{"compound": "TiFeRh6", "space_group": "P4/mmm", "method": "r²SCAN", "mean Bader basin volume (Ti) [Å³]": 8.8, "mean Bader basin volume (Fe) [Å³]": 10.0, "mean Bader basin volume (Rh) [Å³]": 15.2}
{"compound": "Ag2BaGeS2Se2", "space_group": "C2, no. 5", "method": "r2SCAN+rVV10", "mean Bader basin volume (Ag) [Å³]": 22.5, "mean Bader basin volume (Ba) [Å³]": 26.5, "mean Bader basin volume (Ge) [Å³]": 13.7, "mean Bader basin volume (Se) [Å³]": 29.8, "mean Bader basin volume (S) [Å³]": 26.6}